Simulation summary

| Compound | Symmetry | System | Functional | Remark | Ballistic-limit G/W (chemical potential shift Δμ = -0.2 eV) [G₀/nm] | Ballistic-limit G/W (chemical potential shift Δμ = -0.1 eV) [G₀/nm] | Ballistic-limit G/W (chemical potential shift Δμ = +0.1 eV) [G₀/nm] | Ballistic-limit G/W (chemical potential shift Δμ = +0.2 eV) [G₀/nm] |
|---|---|---|---|---|---|---|---|---|
| Ir | Fm$\bar{3}$m | unsupported (111) film with a thickness of 1.11 nm, made, 5 atomic layers, with 7.8 H atoms/nm² adsorbed in an ordered layer on the top face, 300 K, current along [1-21] | RPBE on rescaled r2SCAN geometries | not checked against measurements | 21.9 | 22.5 | 20.0 | 20.7 |
| AlRu | Pm$\bar{3}$m | unsupported (110) film with a thickness of 1.9 nm, made, 9 atomic layers, with 7.9 H atoms/nm² adsorbed in an ordered layer on the top face, 300 K, current along [1-10] | RPBE on rescaled r2SCAN geometries | not checked against measurements; a slightly lower magnetic state may exist | 23.1 | 21.8 | 18.2 | 15.8 |